Calculated properties

When MoO2Cl2 adsorbed on a full inhibitor layer of acetic acid (bound by AcOH + NH2* → C2H3O2* + NH3; 4.3 per nm²) on a-Si$_{3}$N$_{4}$ with an areal density of 4.3 per nm² for NH$_{2}$ and 4.3 per nm² for NH (1.16 nm² cell) is calculated with ωB97M-V//r²SCAN+rVV10 (remark: not checked against measurements; one patch of a glass that a learned potential made; the slab has a lower form), the molecular adsorption energy (negative if bound) is -1.08 eV.
When the band of the skeletal bend at N bonded to two C and Hf (mixed with the Hf-N stretch of N bonded to two C and Hf; rock of CH3 bonded to N; one mode per cell) at the reacting site after the step O-H* + HfCp(NMe2)3 → O-Hf(C5H5)(NMe2)2* + HNMe2 on α-cristobalite SiO2(101) with 4.9 single silanols per nm² (1.6 nm² cell) is calculated with r²SCAN+rVV10 (remark: the product may have lower forms), the share of the named motion in the band is 36 %.
When an adatom of C on free-standing monolayer 2H-MoS2 is calculated with dielectric-dependent range-separated hybrid r²SCAN, the most stable charge with Fermi level in mid gap is 0.00 e, the highest stable charge is 2 e and the lowest stable charge is -1 e.
When a single Na atom on freestanding monolayer h-BN with a single B vacancy whose 3 rim atoms are exchanged for O is calculated with rev-vdW-DF2 on r²SCAN+rVV10 geometries (remark: not checked against measurements), the barrier to pass through the sheet from where it lands is 3.41 eV.
When the gas-phase dissociative ionization e⁻ + HfCp2Me → HfCpMe⁺ + Cp + 2 e⁻ is calculated with PBE0-D3(BJ)//ωB97X-D3(BJ) (remark: not checked against measurements), the thermochemical threshold energy at 0 K is 10.59 eV.
We ran r²SCAN on $\mathrm{Gd_{La}}$ in hexagonal La$_{2}$O$_{3}$ in P$\bar{3}$m1, no. 164 and found that its unpaired electrons outside 4f shells (charge +2) is 0.0, its unpaired electrons outside 4f shells (charge 0) is 0.0 and its unpaired electrons outside 4f shells (charge -1) is 1.
We ran r²SCAN on PBEsol geometries on a random distribution of iridium vacancies in IrAl in Pm$\bar{3}$m, no. 221 (11.8 per 100 lattice sites, or 24% of the Ir sites) and found that its rough share of the projected density of states at the Fermi level (on Ir) is 89 % and its rough share of the projected density of states at the Fermi level (on Al) is 11 %.
When an O atom (bonded to 1 In, 1 Ga and 2 Zn at 1.91 to 2.18 Å) in a-InGaZnO$_{4}$ obtained at a quenching rate of 270 K ps⁻¹ (defect-free, quenched sample 7) is calculated with LAK on r²SCAN geometries (remark: such values missed their lab check; a learned potential made the glass), the quadrupole coupling C_Q of ¹⁷O is 1.95 MHz.
We ran ωB97M-V/SMD//B3LYP-D4 with 12 explicit outer waters plus a DLPNO-CCSD(T) correction found without them on the aqueous-phase complex formation equilibrium [Al(H$_{2}$O)$_{6}$]³⁺ + CH$_{3}$O$_{3}$S⁻ ⇄ [Al(CH$_{3}$O$_{3}$S)(H$_{2}$O)$_{5}$]²⁺ + H$_{2}$O (ligand, in any protonation state: methanesulfonate) (remark: the same calculation in ωB97M-V/SMD missed its lab check; the method's mean absolute error on like measurements is 2.3 log units) and found that its log10 of the binding constant at 25 °C is 1.1.
We ran transition-state theory on PBE0-D3(BJ) on r²SCAN+rVV10 geometries on one He atom in vitreous ZrO$_{2}$ (remark: not checked against measurements; a learned potential made the glass; uncertain by an order of magnitude or more; a real film may be far more permeable) and found that its log10 of the permeability in mol/(m s Pa) (dilute gas, 25 °C, median over 5 cells) is -50.8, its log10 of the permeability in mol/(m s Pa) (dilute gas, 200 °C, median over 5 cells) is -37.0 and its log10 of the permeability in mol/(m s Pa) (dilute gas, 400 °C, median over 5 cells) is -30.0.
When tetrakis(dimethylamido)zirconium adsorbed on a full inhibitor layer of acetic acid (bound by AcOH → C2H3O2* + ½ H2; 7.4 per nm²), less one molecule per cell, on clean (110) facet of W (1.48 nm² cell) is calculated with optB88-vdW//r²SCAN+rVV10 (remark: not checked against measurements), the molecular adsorption energy (negative if bound) is -0.73 eV.
We ran LC-ωPBE-D3(BJ)/SMD//B3LYP-D4 on the aqueous cleavage of the Ti-N bond of Ti(OH)3-NHTi(OH)3 (a cluster model of the oxidised surface of a nitride of Ti) by NH3 (3 further explicit waters, etchant at 1 mol/L, a path on which the metal first binds the new group) (remark: this method missed its lab check; the metal has fewer neighbors than in many solids, so may react far more easily than its film; the metal may hold too few waters; ωB97M-V's barriers on metals are below measured ones; forms with a further bridge, which can be much lower, were left out) and found that its Gibbs energy barrier at 25 °C (largest rise from the reactants or any minimum reached first) is 48.6 kJ/mol and its log10 of the Eyring rate per bond in s⁻¹ (25 °C, 1 mol/L of etchant) is 4.3.
When the surface reaction CH$_{3}$C(CH)CH$_{2}$_ads → CH$_{2}$C(CH)CH$_{2}$_ads + H_ads on single-crystal Ru(10$\bar{1}$5) is calculated with harmonic transition-state theory on r²SCAN+rVV10//rev-vdW-DF2 (remark: the same calculation in rev-vdW-DF2 missed its lab check on barriers), the log10 of the forward rate constant in s⁻¹ (200 °C) is 13.0, the log10 of the forward rate constant in s⁻¹ (300 °C) is 13.1, the log10 of the forward rate constant in s⁻¹ (400 °C) is 13.1 and the log10 of the backward rate constant in s⁻¹ (300 °C, per site at unit coverages) is 5.7.
We ran r²SCAN+rVV10//rev-vdW-DF2 on the loss of one H atom from adsorbed TiHF to the N/Ti-terminated TiN(100) surface, leaving TiF* and H* (remark: this method puts whole depositions too far uphill) and found that its reaction energy (each species adsorbed separately) is 1.37 eV.
We ran B3LYP-D4/C-PCM on intermediate 1 in the scission of the Si-O bond of SiO$_{2}$ (cluster model Si(OH)$_{3}$-OSiH$_{3}$) by the HF$_{2}$⁻ anion in an aqueous medium (2 further explicit waters, etchant at 1 mol/L, associative path; at this point: adduct) and found that its Si-O distance (bond to the leaving group) is 1.673 Å, its Si-F distance (new bond) is 1.761 Å and its angle between the new bond and the bond to the leaving group is 90 degrees.
When W(CH3C(CH2)(CH3)N) adsorbed on Si-terminated tetragonal WSi2(112) is calculated with r²SCAN+rVV10//rev-vdW-DF2 (remark: the same calculation in rev-vdW-DF2 missed its lab check), the formation energy (against W(s), CH4(g), NH3(g) and H2(g)) is 3.15 eV.
When the gas-phase reaction GeEt4 → GeHEt3 + C2H4 is calculated with ωB97M-V//PBE0-D3(BJ) (remark: not checked against measurements), the activation enthalpy at 298 K (one step) is 372.0 kJ/mol, the Gibbs energy of activation at 298 K and 1 bar (one step) is 370 kJ/mol, the Gibbs energy of activation at 500 K and 1 bar (one step) is 367 kJ/mol and the Gibbs energy of activation at 700 K and 1 bar (one step) is 364 kJ/mol.
We ran transition-state theory on ωB97M-V//r²SCAN+rVV10 on the reaction Ru(PhEt)(Et-chd·H)* + H2 → RuH(PhEt)(Et-chd·H)* + H* (with that H on an atom that held the fragment) on amorphous Al$_{2}$O$_{3}$ with 7.2 OH sites per square nanometer on which Ru(PhEt)(Et-chd) has chemisorbed by Ru-O bond formation and H transfer from surface O-H to the Et-chd ligand (1.11 nm² cell, gas at 10 Pa) (remark: not checked against measurements; a lower path may exist; one patch of a glass that a learned potential made; the adsorbed and transition states count from slightly different forms of the surface; the reference surface relaxed to a lower form; the slab has a lower form; the surface rearranged as it relaxed; with estimated vibrations) and found that its log10 of the rate constant of the reaction from the adsorbed state in s⁻¹ (250 °C) is 3.5.
We ran ωB97X-D3(BJ) on the gas-phase ligand exchange TiF4 + SiH2Cl2 → TiHF3 + SiHCl2F and found that its Ti-H distance (new bond in the first product) is 1.67 Å, its Ti-H Mayer bond order (new bond in the first product) is 0.97, its Hirshfeld charge on the Ti in the first product is 0.75 e, its Si-F distance (new bond in the second product) is 1.59 Å, its Si-F Mayer bond order (new bond in the second product) is 1.15 and its Hirshfeld charge on the Si in the second product is 0.43 e.
When an O atom (bonded to 1 Al at 1.85 Å and 3 Zr at 2.27 to 2.29 Å; bonded to the added Al; 4.4 Å into the monoclinic ZrO2(010) from the electrode's outer plane) at Al on Zr's site (3.4 Å into the monoclinic ZrO2(010) from the electrode's outer plane) in a stack of monoclinic ZrO2(010) between TiN(001) electrodes with 5.5 more O per nm² is calculated with PBEsol ΔSCF on r²SCAN geometries (remark: atoms' shifts narrowly missed their lab check; one small model of the interface; includes a wider rearrangement of the stack; atoms move off their sites; the oxide's binding energies are probably too high), the core-level O 1s binding energy (from the Fermi level, calibrated to one measured line) is 531.00 eV.
When the reaction Si-C + H2O → Si-OH + H-C of one molecule with one Si-C bond in amorphous silicon oxycarbide with 9% C and no H (modelled as Si42C10O64) (at one 2.05 Å bond picked for a low transition state, with the attacked Si bonded to 2 O and 2 C, and the leaving C to 4 Si at angles of 100°, 101° and 113° to the bond) is calculated with rev-vdW-DF2 on r²SCAN+rVV10 geometries (remark: barely checked against measurements; the glass is a bond-switching model; probably about 0.2 eV too low, to judge by coupled cluster on molecules), the transition-state energy (relative to the free gas and the empty glass) is 0.41 eV and the activation barrier (from the molecule's lowest state beside the bond) is 0.80 eV.
When interstitial Ge in zinc-blende SiGe in F-43m (an ordered alloy, in its lowest form at each charge) is calculated with DD-r²SCAN (remark: the same atoms are lower as another defect; not checked against measurements), the relaxation volume (charge 0) is 17.9 Å³, the slope of the formation energy with tensile biaxial strain in the (001) plane (charge 0, minimum over orientations) is -158 meV/%, the slope of the formation energy with tensile biaxial strain in the (001) plane (charge 0, maximum over orientations) is -110 meV/%, the slope of the formation energy with tensile strain under uniaxial stress along [110] (charge 0, minimum over orientations) is -131 meV/% and the slope of the formation energy with tensile strain under uniaxial stress along [110] (charge 0, maximum over orientations) is -22 meV/%.
We ran r²SCAN+rVV10 on the reaction AsH3(g) → AsH2* + H* (dissociative adsorption) at the two atoms of one dimer (bare Si and bare Si) on otherwise Br-covered Si(001)-2×1 (2.36 nm² cell) and found that its zero-point correction to the activation barrier (from the adsorbed state) is -0.09 eV, its zero-point correction to the transition-state energy (relative to the separated reactants) is 0.00 eV, its zero-point correction to the adsorption energy before reaction is 0.09 eV and its zero-point correction to the reaction energy (from the separated reactants to the product) is 0.07 eV.
When the third transition state in the aqueous cleavage of the Si-Si bond of SiH-Si across the dimer of a nine-atom cage cut from Si(100) and capped with H (a cluster model of silicon) by HF2⁻ (3 further explicit waters, etchant at 1 mol/L, associative path; at this point: H transfer) is calculated with ωB97M-V/SMD//B3LYP-D4, the intrinsic atomic orbital charge on the central Si is 0.72 e and the intrinsic atomic orbital charge on the leaving Si is -0.21 e.